* TiN(111), with a full layer of NH in the places of the next N versus methylated amorphous SiO2 (a model of SiOCH), with 2.8 Si-CH3 and 1.4 OH per nm², initial uptake of bis(ethylcyclopentadienyl)ruthenium with no inhibitor, p<sub>precursor</sub> = 10 Pa: transition-state theory on optB88-vdW//r2SCAN+rVV10 (no better than guessing on published processes) (remark: r2SCAN+rVV10 missed its lab check on sticking probabilities; first steps on ideal surfaces, not a film's selectivity; one patch of a glass that a learned potential made; the slab may have a lower form; this approach missed its lab check on selectivity; uptake on NH-covered TiN may be too low; uptake on SiOCH may be too high) log10 of the uptake rate on NH-covered TiN over that on SiOCH (250 °C) -6.6, log10 of the uptake rate on NH-covered TiN over that on SiOCH (350 °C) -6.2